DFT results

CsNbSBr4 [C2] | rev-vdW-DF2 | D_calc: 4.25 g/cm^3 | ΔE vs. competing phases: 28 meV per atom
KSr7As3Te3 [R3] | r²SCAN+rVV10 | D_calc: 4.61 g/cm^3 | ΔE vs. competing phases: -1 meV per atom | cohesive energy per atom: 3.82 eV per atom
Pt2Ta [Cmcm] | r2SCAN meta-GGA | D_calc: 20.07 g/cm^3 | cohesive energy per atom: 7.22 eV per atom | Fermi-level density of states: 0.438 per eV per atom
In8Cu16PbB7Se31Cl [P1] | r²SCANh | D_calc: 5.78 g/cm^3 | ΔE vs. competing phases: 54 meV per atom
Ti2K2Si2O [I4/mmm] | r2SCAN meta-GGA | D_calc: 2.32 g/cm^3 | cohesive energy per atom: 4.20 eV per atom | Fermi-level density of states: 0.676 per eV per atom
Ba3NTe [Pm-3m] | r2SCAN meta-GGA | D_calc: 5.58 g/cm^3 | ΔE vs. competing phases: 144 meV per atom | cohesive energy per atom: 3.70 eV per atom | Fermi-level density of states: 0.48 per eV per atom
Hf2Zr2C2O2N [R-3m] | r2SCAN meta-GGA | D_calc: 9.28 g/cm^3 | ΔE vs. competing phases: 119 meV per atom | cohesive energy per atom: 7.61 eV per atom | Fermi-level density of states: 0.13 per eV per atom
MoCaBa2O6 [Fm-3m] | r2SCAN meta-GGA | D_calc: 5.70 g/cm^3 | ΔE vs. competing phases: -46 meV per atom | cohesive energy per atom: 5.83 eV per atom
Bi6NiLa12Se5 [C2/m] | r2SCAN meta-GGA | D_calc: 7.18 g/cm^3 | ΔE vs. competing phases: 45 meV per atom | cohesive energy per atom: 4.83 eV per atom | Fermi-level density of states: 0.36 per eV per atom
CaH3IO6 [R3] | r²SCAN+rVV10 | D_calc: 3.52 g/cm^3 | ΔE vs. competing phases: 58 meV per atom | cohesive energy per atom: 3.74 eV per atom
orthorhombic CoNdO3 | r2SCAN meta-GGA | D_calc: 7.75 g/cm^3 | ΔE vs. competing phases: -44 meV per atom [measured: density 7.738 g/cm³ (perovskite, from unit-cell volume)]
AuCaSb [P63mc] | r2SCAN meta-GGA | D_calc: 7.91 g/cm^3 | ΔE vs. competing phases: -105 meV per atom | cohesive energy per atom: 3.61 eV per atom | Fermi-level density of states: 0.02 per eV per atom